| Compound | Space group | Method | Remark | top zone-centre optical mode [cm^-1] |
|---|---|---|---|---|
| ZrRuBi | P-62m, #189 | PET-OMat-S (machine-learned potential) | without LO-TO splitting | 210 |
| HgMgSeTe | Pmm2 | DFT (LDA) | without LO-TO splitting | 285 |